First-principles data

- cobalt orthoborate (Co3(BO3)2) (space group P21212, no. 18): r2SCAN+U largest spin magnetic moment in an atom-centered sphere 2.63 Bohr magnetons, energy of the lowest competing magnetic order relative to the lowest altermagnetic order -0.9 meV per magnetic atom
- Bi2ZrF11 (space group Ibam): r2SCAN unscreened Drude plasma frequency ħω_p 1.51 eV, smallest principal value of unscreened ħω_p 0.31 eV, lowest volume plasmon energy Ep 1.76 eV, photon-energy span of the clear window above the plasmon 1.91 eV, opaque-surface solar absorptance α_sol 81 %, visible light transmittance of a 10 nm film 95 %
- Sc6CP2S3 (space group C2/m): r2SCAN second-order elastic constant C46 -6.8 GPa
- CaAgF5 (space group P-1, no. 2): r2SCAN electron DOS effective mass 12 mₑ, effective conduction band density of states (300 K) 1.1e+21 cm⁻³, energy of the next conduction band above the lowest one 0.18 eV, effective hole mass 41 mₑ, hole DOS effective mass 22 mₑ, effective density of states in the valence band at 300 K 2.6e+21 cm⁻³
- Sc3Pt4Zn4 (space group Immm, no. 71): r2SCAN bandwidth of hyperbolic dispersion 0.00 eV, absorptive part ε2 of the interband dielectric function averaged from 800 to 2500 nm 51
- NaTl2Sc3F12 (space group R-3m): r2SCAN zz component of the Na electric-field-gradient tensor in its principal axis system 1.31 ×10²¹ V/m², electric field gradient asymmetry η at the sodium nucleus 0.00, absolute value of the nuclear quadrupole coupling constant of sodium 3.30 MHz, highest-frequency Na NQR line 1.65 MHz, zz component of the Tl electric-field-gradient tensor in its principal axis system -0.65 ×10²¹ V/m², electric field gradient asymmetry η at the thallium nucleus 0.00
- Sc2Rh4Ir2B (space group I4/mmm, no. 139): r2SCAN wavelength of the dip in reflectivity 600 nm, reflectivity at the bottom of the spectral dip 44 %
- PrAgSb2 (space group P4/nmm, no. 129): r2SCAN+rVV10 orbital-resolved DOS at EF for Pr 5d (eV⁻¹ per Pr atom) 0.17, orbital-resolved DOS at EF for Ag 4d (eV⁻¹ per Ag atom) 0.041, orbital-resolved DOS at EF for Sb 5s (eV⁻¹ per Sb atom) 0.022, orbital-resolved DOS at EF for Sb 5p (eV⁻¹ per Sb atom) 0.26